trigonal BaSi2 [P-3m1], at 2 GPa by MS2 (remark: doubtful) → ⟨v_F⟩ 5.750 10⁵ m/s
CaTiPd2 [P4/mmm], on the lattice of CaTiNi2 by HSE12 (remark: doubtful) → ⟨v_F⟩ 4.675 10⁵ m/s
Al2ScZn [F-43m] by DFT (r2SCAN) (remark: doubtful) → ⟨v_F⟩ 6.673 10⁵ m/s
MgSn [P-6m2], in the InSn lattice by rMS-RPBEl (remark: doubtful) → ⟨v_F⟩ 12.52 10⁵ m/s